[ωB97X-D3(BJ)] reactant complex of the gas-phase abstraction Rh(MeCp)(chd) + Br → Rh(cyclo[CH2CHCHCHCHCH])(MeCp) + HBr, doublet; chd: 1,3-cyclohexadiene: entropy relative to the separated reactants at 298 K and 1 bar = -111.5 J/(mol K), Rh–Br distance for the extra bond between the two reactants = 2.44 Å, bond order (Mayer) of the additional Rh···Br bonding interaction between the reactants = 0.77, net Hirshfeld charge on the first reactant moiety = 0.32 e, N_α − N_β on the first reactant fragment = 0.95
[ωB97X-D3(BJ)] intermediate of the gas-phase ligand exchange Rh(hfac)(CO)2 + AlH(CH3)2 → RhH(CO)2 + Al(hfac)(CH3)2, singlet, with both the old and the new bonds; hfac: hexafluoroacetylacetonate: entropy relative to the separated reactants at 298 K and 1 bar = -169.3 J/(mol K), Rh–Al distance for the extra bond between the two reactants = 2.63 Å, bond order (Mayer) of the additional Rh···Al bonding interaction between the reactants = 0.31, net Hirshfeld charge on the first reactant moiety = 0.07 e